Simulation summary

ScIn2N3 (space group P3m1), -2% biaxial strain parallel to (0001) / DD-RSH-CAM / theoretical minimum vertical band gap 1.664 eV
GaAl2B2As5 (space group R3m) / HSE06 / theoretical minimum vertical band gap 0.996 eV
Na3In2GaO6 (space group P-31m), [0001] axis strained uniaxially by +1% / HSE06 / theoretical minimum vertical band gap 3.797 eV
ZrSn2S3Se3 (space group P3m1), [11-20] axis strained uniaxially by +1.5% / evGW0@r2SCAN / theoretical minimum vertical band gap 2.152 eV
Na3As-type Na3P / r²SCAN / theoretical minimum vertical band gap 1.015 eV
KAlGeO4 (space group I-4), on the lattice of KAlSiO4 / RS-DDH / theoretical minimum vertical band gap 8.323 eV
CdIn2GeN4 (space group I-42m) / HISS+SOC / theoretical minimum vertical band gap 1.869 eV
Cu2MgO4 (space group I41/amd) / HSE06 / theoretical minimum vertical band gap 2.728 eV
BaSrAg2P2 (space group P-3m1), -1.2% biaxial strain parallel to (0001) / M05-2X / theoretical minimum vertical band gap 3.088 eV
YAuS2 (space group R-3m) / LDA / theoretical minimum vertical band gap 2.316 eV
KNaCu2Te2 (space group P-3m1) / PBEsol+D3 / theoretical minimum vertical band gap 0.745 eV
In2GaAlN4 (space group R3m) / evGW0@PBEsol / theoretical minimum vertical band gap 1.300 eV